Crystal  Symmetry  Functional  Remark  E_form [eV atom⁻¹]
trigonal ordered Hf0.5Ti0.5SeTe  P3m1  HSE06  doubtful: it includes the strain energy of another functional's geometry  -1.1
monoclinic Ba2Bi2O5  P2_1/c  PBEsol  -  -2.0
hexagonal Ti2Te  P6_3/mmc  RPA@r2SCAN  -  -0.4
LiCuSi4P6  Cm  optB86b-vdW  -  -0.3
orthorhombic NbPt2  Immm  rev-vdW-DF2  -  -0.7
rhombohedral Cu3TaS3Te  R3m  r2SCAN  -  -0.6
hexagonal ZrGa2  P6/mmm  PBEsol  -  -0.6
HfTi3Al2  P-3m1  RPA@r2SCAN  doubtful: it includes the strain energy of another functional's geometry  -0.3
tetragonal In2CO  P-4m2  PBEsol  -  -0.2
orthorhombic Zr3B4  Immm  RPA@PBEsol  doubtful: it includes the strain energy of another functional's geometry  -0.9
monoclinic AuBiO2  P2_1/m  HSE06  -  -0.7
monoclinic Ga2TeS4  C2/m  vdW-DF2  -  -0.5
tetragonal BaAuAl6  P4/mmm  rSCAN  -  -0.4
hexagonal NaMgAs  P-6m2  SCAN  doubtful: it includes the strain energy of another functional's geometry  -0.5
Cd4HgZnTe6  P3m1  r2SCAN  -  -0.5
monoclinic Mg2ZrTaN4  P2/m  SevenNet-0 (machine-learned potential)  -  -1.2
tetragonal AuGaSe2  I-42m  r2SCAN+D3(BJ)  -  -0.4
orthorhombic Ir2GeSb  Pmc2_1  PET-OMAD-S (machine-learned potential)  -  -0.2
LaAuCdGe2  I-4m2  PBEsol+SOC  doubtful: it includes the strain energy of another functional's geometry  -0.5
trigonal TiW2O8  P-3m1  N12  doubtful: it includes the strain energy of another functional's geometry  -2.3
tetragonal SrZn4  I4/mmm  HSE06  -  -0.1
cubic NaMoIn2F6  Fm-3m  LDA  doubtful: it includes the strain energy of another functional's geometry  -2.2
tetragonal Ag2CuPbTe4  I-42m  SevenNet-l3i5 (machine-learned potential)  -  -0.1
AgHg2InSe4  I-42m  PBEsol  -  -0.3
tetragonal La3AgN3  P4/mmm  vdW-DF  -  -1.3
K4Br2IClF4  Amm2  HSE06  doubtful: it includes the strain energy of another functional's geometry  -1.9
hexagonal PtAuGa  P6_3/mmc  HSE06  doubtful: it includes the strain energy of another functional's geometry  -0.3
orthorhombic In2SbPS6  Pmn2_1  r2SCAN  -  -0.5
CsAuO  Cmcm  PBEsol  -  -0.8
orthorhombic Ca3SnF2  Cmcm  r2SCAN  -  -2.5
monoclinic WAlO4  P2_1/c  PBEsol  -  -2.4
orthorhombic Mo2CoP  Amm2  SevenNet-0 (machine-learned potential)  doubtful: it relaxed to a cell whose proportions differ from the given one's by over 8%  -0.4